Calculated properties

Calculations on Ba3Ti2MoO9 in C2/m with r2SCAN+U (remark: without LO-TO splitting) yield a highest-frequency Γ mode without LO–TO splitting of 733 cm⁻¹. Calculations on LaMnSbO in P4/nmm (at 600 K) with r²SCAN yield a median MFP of heat-carrying phonons of 16 nm, a median group velocity of heat-carrying phonons of 2.1 km s⁻¹ and a median lifetime of heat-carrying phonons of 7.6 ps. With r²SCAN, we obtain for Sm3ReO7 in Amm2 a phonon free energy at 50 K of 59 meV/atom, a phonon free energy at 100 K of 57 meV/atom, a phonon free energy at 200 K of 45 meV/atom, a phonon free energy at 298 K of 26 meV/atom, a phonon free energy at 600 K of -72 meV/atom and a phonon free energy at 1000 K of -257 meV/atom. Calculations on zinc blende BeO (for T = 300 K) with r²SCAN yield a κ_lat of 460 W/(m K), an isotope-pure lattice thermal conductivity (LTC) of 470 W/(m K), a κ_lat (grain size 100 nm) of 190 W/(m K), a lattice contribution to the thermal diffusivity of 150 mm²/s, a constant-volume heat capacity of 3.04 MJ/(m³ K) and an anharmonic linewidth/frequency (heat-capacity-weighted, %) of 0.16. Experimentally, BeO (P63mc) has a thermal conductivity of 272 W/(m K) (ceramic, 300 K, 2% porosity). With r2SCAN+rVV10, we obtain for VSe3 in P21/m a shortest Se–Se distance of 2.29 Å and a minimum V–Se interatomic distance of 2.52 Å. Calculations on As2SeS2 in R-3m with r2SCAN + SOC (remark: The undoped crystal's own electrons and holes change the coefficient by 10 μV/K or more up to 10¹⁹ per cm³ at 900 K, and the second set's often at heavier doping and lower temperature too. Those values hang on the gap, and on giving electrons and holes the same relaxation time. r2SCAN usually makes a gap too narrow. HSE06 gives these bands a gap of 1.16 eV) yield an intrinsic a-axis conductivity per unit relaxation time (σa/τ) at T = 600 K of 0.0053 ×10¹⁸ per Ω m s, an intrinsic a-axis conductivity per unit relaxation time (σa/τ) at T = 900 K of 0.15 ×10¹⁸ per Ω m s, an undoped electrical conductivity over relaxation time along the c axis at 600 K of 0.0019 ×10¹⁸ per Ω m s and an undoped electrical conductivity over relaxation time along the c axis at 900 K of 0.055 ×10¹⁸ per Ω m s. Calculations on LiMgAlF6 in P321 with r²SCAN yield a maximum phonon frequency of 724 cm⁻¹, a highest zone-centre LO frequency of 724 cm⁻¹, a phonon band centre of 355 cm⁻¹, a first-moment Debye temperature of 680 K, a largest gap in the vibrational density of states (VDOS) of 39 cm⁻¹ and a zero-point energy of 65.9 meV/atom. With r²SCAN, we obtain for half-Heusler ZrRuTe a powder d_eff of 40.5 pm/V, a d_max for E(2ω) ∥ E(ω) of 55.4 pm/V, a refractive index (RI) of 3.963 and a Miller's rule coefficient Δ of 0.013 pm/V. Calculations on RuN2 in Pnnm with r²SCAN yield a computed energy gap of 0.00 eV. Calculations on C12H20 in P-1 with HSE yield an ε∞ of 2.67, a refractive index (RI) of 1.63, a birefringence Δn of 0.141, a sub-bandgap reflectance of 0.058 and a high-frequency polarizability α∞ of 19.5 Å³ per formula unit. With r²SCAN, we obtain for TiSn9O20 in C2/m an ωLO,max of 755 cm⁻¹. With r2SCAN and r2SCAN+rVV10, we obtain for Mg5TeSe4 in P3m1 an ωLO,max of 337 cm⁻¹. With HSE06 + SOC, we obtain for positive charge carriers (holes) in Zn(AsF6)F in Imma a Seebeck coefficient α for a doping density of 1e+18/cm³ at 600 K of 711 uV/K, a Seebeck coefficient α for a doping density of 1e+19/cm³ at 600 K of 513 uV/K, a Seebeck coefficient α for a doping density of 1e+20/cm³ at 600 K of 316 uV/K and a Seebeck coefficient α for a doping density of 1e+21/cm³ at 600 K of 133 uV/K. With r2SCAN+rVV10, we obtain for Cs2CuBr4 in Pnma a relative change in cell parameter a (%) for a relative volume change of 1% of 0.33, a per cent change in b-axis length for a unit-cell volume change of 1 per cent of 0.36 and an axial strain εc (%) at a volume strain of 1% of 0.31. Calculations on Al2CS in P-4m2 with r²SCAN yield an ωLO,max of 809 cm⁻¹. With r2SCAN+rVV10, we obtain for MgSb2Se4 in C2/m a phonon free energy at 50 K of 24 meV/atom, a phonon free energy at 100 K of 18 meV/atom, a phonon free energy at 200 K of -7 meV/atom, a phonon free energy at 298 K of -43 meV/atom, a phonon free energy at 600 K of -198 meV/atom and a phonon free energy at 1000 K of -463 meV/atom.